DFT results

## the intermediate in the aqueous cleavage of the Ge-O bond of Ge(OH)3-OGe(OH)3 (a cluster model of GeO2) by HF, 4 further explicit waters, etchant at 1 mol/L, associative path; at this point: adduct
ωB97M-V/SMD//B3LYP-D4 results
Ge-O Wiberg bond order (bond to the leaving group): 0.54
intrinsic atomic orbital charge on the central Ge: 1.76 e
intrinsic atomic orbital charge on the leaving O: -0.92 e
Ge-F Wiberg bond order (new bond): 0.47

## atomic Cl adsorbed on Ni/Si-terminated NiSi(111) precovered with 1.3 iPr-amd per nm², 1.54 nm² cell, iPr-amd: N,N'-diisopropylacetamidinate
RPBE//rev-vdW-DF2 results
remark: the same calculation in rev-vdW-DF2 missed its lab check on clean surfaces
adsorption energy (negative if bound): -3.38 eV

## reaction SiH2Cl2* → SiH2Cl* + Cl* on Si-terminated Mo3Si(110) precovered with 3.0 CO per nm², periodic surface cell of 1.35 square nanometres
optB88-vdW//rev-vdW-DF2 results
remark: not checked against measurements; an adsorbed state may be short-lived; it may split as it lands
reaction energy (each species adsorbed separately): -0.10 eV

## lanthanum-doped TiO2 anatase with interstitial lithium (1 La in place of Ti and 1 Li_int in 16 formula units), relaxed to zero stress, lowest-energy configuration sampled, SG P1
r2SCAN+rVV10 results
remark: not checked against measurements
share of O in the valence band edge: 0.96
share of Ti in the conduction band edge: 0.97

## Mo_2 adsorbed on pristine β-Si3N4(0001), lowest-energy structure found, unreacted with the surface
HSE06+D3(BJ)//r2SCAN+rVV10 results
remark: the same calculation in r2SCAN+rVV10 missed its lab check; an atom lies within the surface; the surface is metastable, as it has a lower form
binding energy per atom against free atoms (positive if bound): 5.20 eV

## a-InZnO (In:Zn = 5:1), Zn atom (bonded to 4 O; 3.35 Å from the defect) at an O vacancy (charge 0; the missing O was bonded to 3 In and 1 Zn; nearest metals In at 2.0 Å, In at 2.2 Å, In at 2.5 Å, Zn at 3.3 Å and In at 3.5 Å)
LAK on r2SCAN geometries results
remark: such values missed their lab check; a learned potential made the glass; it may ionize in a larger cell
quadrupole coupling C_Q of ⁶⁷Zn: 36.9 MHz

## O_i in a-Ga-Zn-O (Ga:Zn = 2:1), at a site where it rests at charge 0 as a peroxide ion, with O bonded to Ga at 1.90 Å, and O bonded to Zn at 2.05 Å, Zn at 2.08 Å, Ga at 2.19 Å
HSE06 (relaxed in HSE06) results
remark: a learned potential made the glass; not checked against measurements, and a related check on crystals missed; the RPA puts such levels lower in energy; one site in one model; includes a lasting rearrangement of the glass
transition level below conduction band (0/-2): 1.31 eV

## a-InZnO (In:Zn = 1:3), O atom (bonded to 5 Zn; 2.73 Å from the defect) at an O vacancy with one H 2.5 Å away (charge -1; as H on metal; the missing O was bonded to 1 In and 3 Zn; the metals nearest to the vacant site are Zn at 1.5 Å, Zn at 1.7 Å, In at 2.1 Å, Zn at 2.1 Å and Zn at 3.1 Å)
r2SCAN results
remark: such values missed their lab check; a learned potential made the glass; it may ionize in a larger cell; metals trap two of the electrons, and in HSE06 such forms are almost never as stable as charge +1
quadrupole coupling C_Q of ¹⁷O: 1.72 MHz
field-gradient asymmetry η: 0.20

## lone V ad-atom directly on AlN(10-10), with no layer in between
r2SCAN+rVV10 results
distance to the nearest N atom (at the easiest hop's saddle): 2.01 Å
height above the clean surface's outermost atom (at the easiest hop's saddle): 1.82 Å
Bader charge (at the easiest hop's saddle): 0.50 e
magnitude of its Hirshfeld spin moment (at the easiest hop's saddle): 3.04 μB

## interstitial H in amorphous In-Ga-Mg oxide (In:Ga:Mg = 1:1:1)
r2SCAN results
remark: a learned potential made the glass; not checked against measurements; in r2SCAN it would probably ionise first at some sites
standard deviation over sites of the lowest single-hop barrier (charge -1, H moves among the metals): 0.30 eV

## wet-etch step in which HCl in water breaks the Al-N bond of the AlN cluster model AlCl2(H2O)-NH2, 3 additional explicit water molecules, 1 M preassociated etchant, incoming ligand binds to the metal first
ωB97M-V/SMD//B3LYP-D4 results
remark: this method missed its lab check; includes the metal's uptake of water; the metal may hold too few waters
Gibbs energy of the reactant complex relative to the separated reactants (25 °C): -48.8 kJ/mol
Gibbs energy of the first transition state relative to the separated reactants (Al-Cl forms, 25 °C): -5.0 kJ/mol
Gibbs energy of the intermediate relative to the separated reactants (with the bond whole and a new group other than water on the metal, 25 °C): -25.6 kJ/mol
Gibbs energy of the second transition state relative to the separated reactants (Al-N breaks and H transfer, 25 °C): 35.0 kJ/mol
Gibbs energy of the product complex relative to the separated reactants (25 °C): -23.9 kJ/mol

## one F atom replacing one O atom in amorphous In-Ga-Zn oxide (In:Ga:Zn atomic ratio 1:4:1), O site originally coordinated by three Ga at 1.82, 2.03 and 2.18 Å and one In at 2.34 Å
HSE06 results
remark: a learned potential made the glass; not checked against measurements; one site in one model
reaction energy of filling the O vacancy (negative if favourable) (from ½F2, charge 0 when empty and +1 when filled, Fermi level at the conduction band minimum): -4.10 eV
reaction energy of filling the O vacancy (negative if favourable) (from ½F2, charge +2 when empty and +1 when filled, Fermi level at the conduction band minimum): -4.72 eV

## Al2Cu [#140], freestanding 1.12 nm thick membrane with (101) surface orientation, made, conduction along [010] at 300 K, slab of 18 atomic layers cleaved to leave Al 0.34 Å above the underlying Cu plane on each face, ordered array of 4.3 O adatoms per nm² on the upper face
r2SCAN results
remark: not checked against measurements; for the clean film: partly reconstructed from the ideal cut
ratio to the clean film's ballistic conductance (along the same crystal direction): 0.864

## monoclinic HfO2 [P21/c], In on Hf's site next to interstitial Li, charge -1, spin 1/2, about C1 symmetry, nucleus: O with 4 Hf at 2.14 to 2.24 Å, 3.84 Å from the atom with the most spin
HSE06 results
remark: this charge is never the stable one
principal ¹⁷O hyperfine value (smallest in size): 0.86 MHz
principal ¹⁷O hyperfine value (middle in size): 1.33 MHz
principal ¹⁷O hyperfine value (largest in size): -9.08 MHz
core-polarization part of the isotropic ¹⁷O hyperfine coupling: 2.08 MHz

## crystalline GaAlAs2 (P-4m2) with 6.8×10²⁰ cm⁻³ of C impurities at 3.12% As-site occupancy, neutral dopants arranged periodically in an ordered alloy, fixed undoped r2SCAN cell, without spin-orbit interaction
LAK on r2SCAN geometries results
remark: the same calculation in HSE06 missed its lab check
rise of the absorption edge (undoped host with as many holes in rigid bands): 0.220 eV
optical effective mass (undoped host with as many holes in rigid bands): 0.498 m_e
unscreened plasma energy (undoped host with as many holes in rigid bands): 1.38 eV

## oxygen vacancy with 2 incorporated hydrogen atoms near the interface of monoclinic HfO2(001) on amorphous SiO2, 0.2 Å from interface 1, on the monoclinic HfO2 side
HSE06 results
remark: one site in one model; the defect moves or rebonds away from this site; the passivant doesn't stay bonded at the defect; not checked against measurements
passivation reaction energy (negative if exothermic) exchanging atoms with H2 molecules (Fermi level at mid-gap of monoclinic HfO2): 0.19 eV